Calculated properties

triclinic W₂Mo₂STe₇ in P1, triclinic, neutral Mo self-interstitial, 24-atom cell by r²SCAN (remark: doubtful: the moment doesn't fit the electron count, so bands are partly filled on this k-mesh) → cell spin magnetic moment 0.889 μB, maximum local spin moment 0.598 μB
trigonal GaAlP₂ in P3m1, trigonal, Pb atom occupying an Al lattice site (site 3 of 4), 1 in 16 by r²SCAN+rVV10 (remark: doubtful: the moment doesn't fit the electron count, so bands are partly filled on this k-mesh) → cell spin magnetic moment 0.555 μB, maximum local spin moment 0.069 μB
CuAlS2 in P-4m2, Co substituting for Cu, 1 in 16 by PBEsol+SOC → cell spin magnetic moment 1.998 μB, maximum local spin moment 1.633 μB, magnitude of the largest atomic orbital magnetic moment 0.019 μB
orthorhombic Cs₂ZnSi in Cmcm, orthorhombic, neutral Cu at an interstitial site, 32-atom cell by HLE17 → cell spin magnetic moment 1.003 μB, maximum local spin moment 0.126 μB
monoclinic ZnBi₂F₈ in C2/m, monoclinic, O atom occupying a F lattice site (next to 1 Bi and 1 Zn), 1 in 32 by r²SCAN+D4 → cell spin magnetic moment 1 μB, maximum local spin moment 0.861 μB
CrPt2Pd in P4/mmm, Mn substituting for Cr, 1 in 8 by r²SCAN (remark: doubtful) → cell spin magnetic moment 25.65 μB
rhombohedral CaSc₂MoO₆ in R3, rhombohedral, neutral Sc antisite on the Mo site, 40-atom cell by r²SCAN+rVV10 → cell spin magnetic moment 5 μB, maximum local spin moment 1.002 μB
hexagonal BeLa₃AlS₇ in P6₃, hexagonal, P atom occupying a S lattice site (site 1 of 3), 1 in 28 by PBEsol → cell spin magnetic moment 1 μB, maximum local spin moment 0.272 μB
seligmannite CuPbAsS₃, neutral As vacancy (site 2 of 2), 24-atom cell by r²SCAN+rVV10 (remark: doubtful: the moment doesn't fit the electron count, so bands are partly filled on this k-mesh) → cell spin magnetic moment 2.088 μB, maximum local spin moment 0.296 μB
rhombohedral ZnMn₃O₇ in R3̄, rhombohedral, neutral Mn antisite on the Zn site, 44-atom cell by PBEsol (remark: not the ground state) → cell spin magnetic moment 41 μB, maximum local spin moment 3.814 μB
orthorhombic SiCl₂ in Pnma, orthorhombic, neutral Si antisite on the Cl site (site 1 of 2), 24-atom cell by r²SCAN+D3(BJ) → cell spin magnetic moment 1 μB, maximum local spin moment 0.358 μB
trigonal HfZrPtS₆ in P3m1, trigonal, neutral S vacancy (site 6 of 6), 36-atom cell by rVV10 (remark: doubtful: the moment doesn't fit the electron count, so bands are partly filled on this k-mesh) → cell spin magnetic moment 1.831 μB, maximum local spin moment 0.231 μB
trigonal Ac₂O₃ in P3̄m1, trigonal, neutral Ac vacancy, 30-atom cell by r²SCAN+D3(BJ) → cell spin magnetic moment 3 μB, maximum local spin moment 0.408 μB
orthorhombic CrAs₂ in Pnn2, orthorhombic, neutral Cr antisite on the As site, 36-atom cell by SCAN+rVV10 → cell spin magnetic moment 1 μB, maximum local spin moment 2.906 μB
GdVO4 in I41/amd, Si substituting for O, 12.5% Si by r²SCAN → cell spin magnetic moment 16 μB, maximum local spin moment 6.928 μB
β-GaSe in P6₃/mmc, hexagonal, Nb atom occupying a Se lattice site, 1 in 16 by v2-sregTM → cell spin magnetic moment 0.995 μB, maximum local spin moment 0.683 μB
tetragonal Cd₂OS in I4̄2d, tetragonal, P atom occupying a S lattice site, 25% P by PBE0 → cell spin magnetic moment 1 μB, maximum local spin moment 0.299 μB
Cs4CdNi3F12 in R-3m, Fe substituting for Ni (site 1 of 2), 1 in 6 by r²SCAN → cell spin magnetic moment 14 μB, maximum local spin moment 3.622 μB
LiGaSi₂O₆ clinopyroxene in C2/c, monoclinic, Sb atom occupying a Si lattice site, 1 in 8 by PBEsol → cell spin magnetic moment 1 μB, maximum local spin moment 0.184 μB
cubic Zn₃N₂ in Ia3̄, cubic, Co atom occupying a Zn lattice site, 1 in 24 by PBEsol → cell spin magnetic moment 3.074 μB, maximum local spin moment 2.116 μB
β-BeO, Pt atom occupying a Be lattice site, 6.25% Pt by WC → cell spin magnetic moment 2 μB, maximum local spin moment 1.173 μB
orthorhombic Cu₂ZnSiSe₄ in Pmn2₁, orthorhombic, Mn atom occupying a Si lattice site, 1 in 4 by PBEsol → cell spin magnetic moment 3 μB, maximum local spin moment 3.344 μB
CoAl2S4 in I41/amd, As substituting for S, 1 in 16 by PBEsol (remark: not the ground state; doubtful: it relaxed to a cell whose proportions differ from the given one's by over 8%) → cell spin magnetic moment 10.22 μB, maximum local spin moment 2.069 μB
orthorhombic CuGeO₃ in Pmma, orthorhombic, vanadium atom occupying a Ge lattice site, 1 in 8 by r²SCAN+rVV10 (remark: not the ground state) → cell spin magnetic moment 7 μB, maximum local spin moment 0.711 μB
LiBrF4 in I-4, neutral Br interstitial, 48-atom cell by PBEsol (remark: doubtful) → cell spin magnetic moment 0.333 μB, maximum local spin moment 0.175 μB
wurtzite MgTe, As atom occupying a Mg lattice site, 1 in 18 by optB88-vdW → cell spin magnetic moment 0.998 μB, maximum local spin moment 0.302 μB
24R-SiC in R3m, rhombohedral, O atom occupying a C lattice site (site 3 of 8), 3.12% O by r²SCAN → cell spin magnetic moment 0.000 μB, maximum local spin moment 0.000 μB
orthorhombic K₂H₂AlOF₅ in Cmcm, orthorhombic, Sn atom occupying an Al lattice site, 1 in 4 by MS-PBEl → cell spin magnetic moment 1 μB, maximum local spin moment 0.455 μB
NaCl-type SnSe, Co atom occupying a Sn lattice site, 1 in 16 by LDA (remark: doubtful) → cell spin magnetic moment 0.003 μB, maximum local spin moment 0.003 μB
trigonal Mo₂CrS₂Se₄ in P3m1, trigonal, Sb atom occupying a Se lattice site (site 2 of 4), 1 in 16 by LDA (remark: doubtful) → cell spin magnetic moment 0.000 μB, maximum local spin moment 0.000 μB
triclinic CuHgF₅ in P1̄, triclinic, Br atom occupying a F lattice site (next to 2 Cu), 1 in 20 by LDA+U → cell spin magnetic moment 0.000 μB, maximum local spin moment 1.000 μB
trigonal BaMnS₂O₈ in P321, trigonal, neutral O self-interstitial, 36-atom cell by PBEsol → cell spin magnetic moment 15 μB, maximum local spin moment 4.269 μB